Simulation summary

Compound	Symmetry	Functional	Magnetization M [μ_B/atom]
Hf3WN3	P4/nmm	r²SCAN	0.0